compound; case; functional; remark; transition level above valence band of In0.5Ga0.5As (+3/+2) [eV]
As-vacancy defect near the Al₂O₃–In₀.₅Ga₀.₅As(001) (cation-terminated) interface; 2.0 Å below interface 1 on the In₀.₅Ga₀.₅As side, top Al₂O₃/cation-terminated In₀.₅Ga₀.₅As(001) interface; HISS; "one site in one model; a metastable level in HSE06; the same calculation in HSE06 missed its lab check"; 0.36